tetramethylethylenediamine adsorbed on α-cristobalite SiO2(101) with 4.9 single silanols per nm² (coverage 0.61 per nm², intact) was studied in RPBE-D3//r2SCAN+rVV10 (remark: the same calculation in r2SCAN+rVV10 missed its lab check), where its energy of adsorption, negative when adsorption is favorable equals -1.34 eV.